Computed values

Calculations on HfGeSi$_2$O$_8$ in I-4m2 with PBE (remark: doubtful: the cell and its end members may not have kept one structure) yield an energy of mixing from HfSiO4 and GeSiO4 in the I41/amd structure of 50.05 meV/atom.